Calculated properties

Q: What does WC give for In3Ga4AlAs8 (Pm)?
A: The computed E_gap (HOMO-LUMO) is 0.000 eV.

Q: What does PET-OMat-S (machine-learned potential) give for V_C[0] (5-fold site) in Al3C3Sc (P6_3/mmc) (vs. pure elements, 42 atoms/cell)?
A: The formation energy E_f is 2.10 eV.

Q: What does MACE-MPA-0 (machine-learned potential) give for CdMgO8Si2Zn2 (C2/m)?
A: The G_H is 64.72 GPa, the polycrystalline Young's modulus (Hill) is 171.7 GPa, the highest Γ-point phonon frequency of the simulation cell is 779.5 cm^-1, the MgZnSiO4–CdZnSiO4 mixing energy (Imma endmembers as reference) is 13.09 meV/atom, the Poisson's ratio (Voigt–Reuss–Hill average) is 0.327 and the v_L (polycrystal) is 7.047 km s⁻¹.

Q: What does optB88-vdW give for Bi_Zr in Se4TiZr (P2/m) (+2.4% biaxial strain in the (100) plane, 1/4 doping)?
A: The average DOS within approximately ±0.4 eV of the Fermi level is 0.220 states/eV per atom.

Q: What does PBEsol give for the HgMg3S2Se2 (11-20) surface (P3m1) (film thickness 8.3 Å)?
A: The E_surf is 0.43 J/m².

Task: estimate the PBE result for the MoNb (110) surface (I4_1/amd) (film thickness 6.7 Å) (remark: doubtful: the k-mesh, or the interpolation on it, may be too coarse).
Answer: average DOS within approximately ±0.2 eV of the Fermi level 1.149 states/eV per atom

Task: estimate the PBE result for HfN5Ti4 (Immm).
Answer: ΔH_f -1.67 eV per atom

Q: What does PW91 give for a free-standing 2D crystal of Cr2GeSnTe6 (remark: doubtful)?
A: The electron affinity is 4.62 eV.

Q: What does PBEsol give for Cd_i[0] in NaCl-type cadmium monosulfide (in the sulfur-rich limit, using a cell of 32 atoms)?
A: The formation energy E_f is 3.23 eV.

Q: What does SevenNet-l3i5 (machine-learned potential) give for a neutral F interstitial in AlF3 (Pm-3m) (32-atom cell, F-rich)?
A: The formation energy E_f is 1.20 eV.

Q: What does PBE0@PBE give for HfSe6Zr2 (R-3)?
A: The computed band gap is 1.55 eV.

Task: estimate the HSE06@PBE result for the beta-gallium sesquiselenide (010) surface (Cc) (film thickness 17.5 Å).
Answer: ionization potential (IP) 5.90 eV

Task: estimate the r2SCAN result for Ga_Cd (next to 4 Te) in Cd2Mg2STe3 (Pmm2) (sublattice concentration 1/8) (remark: doubtful).
Answer: total magnetic moment per cell 0.495 Bohr magnetons and maximum local spin moment 0.132 Bohr magnetons

Task: estimate the PBE result for the zinc tin trioxide (001) surface (C2/m) (film thickness 22.6 Å).
Answer: electron affinity 5.82 eV

Task: estimate the r2SCAN result for V_In[0] in CInSSc (P3m1) (vs. pure elements, 36 atoms/cell) (remark: doubtful: it includes the strain energy of another functional's geometry).
Answer: formation energy E_f 4.35 eV

Task: estimate the SevenNet-l3i5 (machine-learned potential) result for CoAgCu3 (Imm2).
Answer: bulk modulus B_0 128 GPa

Task: estimate the PBEsol result for V_Ga[0] in BaCuGaP2 (I-4m2) (25-atom supercell).
Answer: mean radial shift ⟨Δr⟩ of the defect's first neighbours (negative if inward) -0.058 Å and largest displacement magnitude among host-lattice atoms 0.108 Å

Q: What does PBE0@PBE give for the sodium hexafluorophosphate (001) surface (Fm-3m) (film thickness 7.8 Å)?
A: The computed band gap is 10.31 eV.

Task: estimate the PBE result for the diamond cubic elemental silicon (001) surface (Fd-3m) (hydrogen-terminated film, 10.9 Å thick).
Answer: computed band gap 1.18 eV
Experiment gives bulk Si (diamond, Fd-3m) a band gap of 1.17 eV.

Task: estimate the PBEsol result for the (100) surface of CeRh2P2 (P4/nmm) (6.2 Å film).
Answer: work function 4.01 eV

Q: What does PET-OMat-S (machine-learned potential) give for the FeSi-type cobalt monosilicide (001) surface (film thickness 6.6 Å)?
A: The E_surf is 1.91 J/m².

Task: estimate the LDA result for the Cd5STe4 (11-20) surface (R3m) (film thickness 4.5 Å).
Answer: average distance from each atom to its closest neighbor 2.630 Å, height difference between the highest and lowest nuclei in the film 2.919 Å and shortest nearest-neighbor distance 2.426 Å

Q: What does RPBE give for N_C (site 2 of 2) in C3Nb4 (R-3m) (sublattice concentration 1/12)?
A: The average DOS within approximately ±0.4 eV of the Fermi level is 0.335 states/eV per atom.

Task: estimate the LDA result for the chalcopyrite CGSe (110) surface (I-42d) (film thickness 3.9 Å).
Answer: average distance from each atom to its closest neighbor 2.320 Å, height difference between the highest and lowest nuclei in the film 2.762 Å and shortest nearest-neighbor distance 2.295 Å